{"compound": "Nd-substituted Pbca HfO2 (antipolar orthorhombic), Nd/(all cations) = 6.25%, compensating O vacancy site fraction = 1.56%", "system": "polar-phase (001) in-plane lattice, ε∥ = 0%, this phase in its lowest-energy epitaxial orientation, single quasirandom Hf30Nd2O63 supercell", "method": "r²SCAN+rVV10", "remark": "not checked against measurements", "total energy relative to the ferroelectric orthorhombic (Pca2_1) film [meV per formula unit]": -13.5}
{"compound": "Y-substituted Pbca ZrO2 (antipolar orthorhombic), Y/(all cations) = 12.5%, compensating O vacancy site fraction = 3.12%", "system": "polar-phase (001) in-plane lattice, ε∥ = 0%, this phase in its lowest-energy epitaxial orientation, single quasirandom Zr28Y4O62 supercell", "method": "DFT (PBEsol)", "remark": "not checked against measurements; a more distorted form of the stress-free polar phase is lower", "total energy relative to the ferroelectric orthorhombic (Pca2_1) film [meV per formula unit]": -14.3}
{"compound": "antipolar orthorhombic (Pbca) ZrO2 with Mg on 6.25% of the cation sites and compensating vacancies on 3.12% of the O sites", "system": "clamped to the polar phase's (111) plane at 0% biaxial strain, in its own lowest orientation, one quasi-random Zr30Mg2O62 cell", "method": "HSE06 on r²SCAN+rVV10 geometries", "remark": "not checked against measurements", "total energy relative to the ferroelectric orthorhombic (Pca2_1) film [meV per formula unit]": 0.6}
{"compound": "polar orthorhombic ZrO2 (No. 29) with 3.12% of the anions replaced by N and 1.56% of the O sites vacant to balance charge", "system": "lattice-matched to the (111) plane of the polar phase at +2% biaxial strain, in its own lowest-energy orientation, Zr32O61N2 supercell", "method": "r2SCAN meta-GGA", "remark": "not checked against measurements", "total energy relative to the ferroelectric orthorhombic (Pca2_1) film [meV per formula unit]": 0.0}